First-principles data

compound	system	method	remark	total binding energy of the two co-adsorbed molecules before reaction (negative if bound) [eV]	reaction energy ΔE = E(separated products) − E(separated reactants) [eV]	overall reaction energy at the most favorable site found, separated reactants to separated products [eV]	ΔE$_{rxn}$ (separated reactants → adsorbed products, before desorption) [eV]	E$_{des}$ of both gaseous products [eV]
α-cristobalite SiO$_2$(101) with 4.9 ≡Si-OH per nm² (one OH per surface Si bearing it)	etch step (*O)3Si(OH) + HF(g) + H2O(g) → (*O)3SiF + H2O(g) + H2O(g) (HF replacing OH, with H2O as the proton's relay), periodic surface cell, 1.63 nm² in area	RPBE//r²SCAN+rVV10	not checked against measurements	-0.70	-0.37	-0.43	-0.95	0.59